DFT results

[PBEsol on HSE06 geometries] MgO, point defect Cr_Mg, charge +2, spin 1, about C2h symmetry, nucleus: Cr with 6 O at 1.92 to 1.99 Å, part of the defect and with the most spin (remark: transition-metal guests' couplings missed their lab check; the orbital term is left out, and may be large): ⁵³Cr isotropic HFCC a_iso = 27.7 MHz, b(⁵³Cr) (hyperfine convention A∥ = a_iso + 2b) = -12.4 MHz
[DFT-HSE06] Si, Cr_i-Au_Si complex, charge 0, spin 3/2, about C3v symmetry, nucleus: Cr with 9 Si at 2.51 to 2.75 Å and 1 Au at 2.61 Å, part of the defect and with the most spin (remark: transition-metal guests' couplings missed their lab check; may be spin-contaminated; sensitive to the k-mesh; the orbital term is left out, and may be large): ⁵³Cr isotropic HFCC a_iso = 15.3 MHz, b(⁵³Cr) (hyperfine convention A∥ = a_iso + 2b) = 0.46 MHz
[r2SCAN on HSE06 geometries] rutile TiO2, point defect Cr_Ti, charge -1, spin 3/2, about D2h symmetry, nucleus: Cr with 6 O at 1.98 to 2.00 Å, part of the defect and with the most spin (remark: transition-metal guests' couplings missed their lab check; the orbital term is left out, and may be large; in a test radical the isotropic part was over 25% off the all-electron value): ⁵³Cr isotropic HFCC a_iso = 27.4 MHz, b(⁵³Cr) (hyperfine convention A∥ = a_iso + 2b) = 0.70 MHz